First-principles data

BeSnP2, (110) film, about 10 Å thick (on the ordered crystal's own axes), with Sb for the outermost P by HSE06@PBE → ionization energy 4.79 eV
CuIn2IrSn2(11-20) surface (R-3m), 6.7 Å thick layer by LDA → surface energy 0.95 J/m²
In2N3Sc(100) surface (Cmc21), 16.0 Å thick layer by PBE → electron affinity 4.26 eV
HfC (I4/mmm), O substituting for C, under +1% of biaxial strain in the (001) plane, 1 in 16 by SevenNet-0 (machine-learned potential) → substitution energy -3.89 eV
Pb3C2Ge (P3m1), (11-20) surface, 8.0 Å film by PBE+D3 (remark: doubtful: it includes the strain energy of another functional's geometry) → surface energy 0.67 J/m²
LiS2Sc (R-3m), phosphorus-on-sulfur substitution (P_S), 1 out of 14 by PBE → lattice constant a 3.702 Å, lattice constant c 18.22 Å, mean distance from the doped site to its 6 nearest neighbours 2.621 Å, change in volume per atom 0.139 %
ZrSiTe (P4/nmm), neutral Te interstitial, 24-atom cell by AM05 → calculated gap between filled and empty levels 0.000 eV
PtNiSi2 (P4mm), Ag substituting for Pt, 1 in 8 by r2SCAN → substitution energy 2.59 eV
ScAl2N3 (P63mc), neutral N vacancy (next to 1 Al and 3 Sc), 48-atom cell, from the pure elements by PBEsol → formation energy 4.25 eV
InLi (Pm-3m), neutral indium-on-lithium antisite (In_Li), 32-atom simulation cell, In-rich chemical potentials by r2SCAN → formation energy 0.41 eV
matlockite-type BaFI(100) surface, 9.2 Å thick layer by PBE → surface energy 0.35 J/m²
CdHgTe2(110) surface (Pmc21), 4.0 Å thick layer by HSE06 → electron affinity 3.66 eV